First-principles data

- Sn$_{2}$PtS$_{3}$Se$_{3}$ in Cm, no. 8: rVV10 (remark: without LO-TO splitting) ω$_{max}$(Γ) 301 cm-1